| compound | space group | system | theory | result |
|---|---|---|---|---|
| As2 Ba5 Na1 O1 | I4/mcm, tetragonal | face: (0 0 1) | r2SCAN+rVV10, with faces that a learned potential relaxed and DFT didn't | formation energy of a 5 nm nanoparticle from MLIP-relaxed slabs (no DFT relaxation) -1.193 eV per atom |
| (010)-oriented B1 Ir1 surface | Cmcm, orthorhombic | slab: large | r2SCAN meta-GGA | r²SCAN adsorption energy of H$_{2}$O -0.57 eV |
| Ac1 C2 Pa1 | R$\bar{3}$m, rhombohedral | - | r2SCAN+rVV10 | bulk modulus K 124 GPa |
| Br2 Mn1 | P$\bar{3}$m1, trigonal | - | r2SCAN+rVV10 | net spin moment 0.00 μB per atom |